Computed values

According to LAK on r2SCAN geometries, an O atom (bonded to 1 Ga and 2 Zn; 2.85 Å from the defect) at an O vacancy holding one H (charge +1; as H on metal; the missing O was bonded to 2 Ga and 1 Zn; nearest metals Ga at 1.8 Å, Zn at 2.0 Å, Ga at 2.8 Å, In at 2.9 Å and In at 3.4 Å) in InGaZnO$_{4}$ in the amorphous state (remark: such values missed their lab check; a learned potential made the glass; includes a lasting rearrangement of the glass; the sign means little, as η is near 1) has a C_Q(¹⁷O) of 2.90 MHz.

At the LAK on r2SCAN geometries level, an O atom (bonded to 2 In and 2 Zn; 2.68 Å from the defect) at interstitial H (charge -1; as H on metal; nearest metals Zn at 1.6 Å, Zn at 1.8 Å, Zn at 2.3 Å, Zn at 3.1 Å and In at 3.3 Å) in In-Zn-O in the amorphous phase (In:Zn at. ratio 1:2) (remark: such values missed their lab check; a learned potential made the glass; usually not the lowest form at this charge; includes a lasting rearrangement of the glass) shows a C_Q(¹⁷O) of 2.84 MHz.

According to r²SCAN, an O atom (bonded to 3 In and 1 Zn at 1.98 to 2.27 Å) in amorphous In-Ga-Zn-O (In:Ga:Zn = 3:1:1) (melt-quench model no. 4, without defects) (remark: such values missed their lab check; a learned potential made the glass) has a C_Q(¹⁷O) of 1.77 MHz and a quadrupolar asymmetry of 0.79.

According to LAK on r2SCAN geometries, an O atom (bonded to 1 In, 1 Ga and 1 Zn at 1.84 to 2.27 Å) in amorphous In-Ga-Zn-O (In:Ga:Zn = 2:1:1) (melt-quench model no. 1, without defects) (remark: such values missed their lab check; a learned potential made the glass) has a C_Q(¹⁷O) of 3.56 MHz.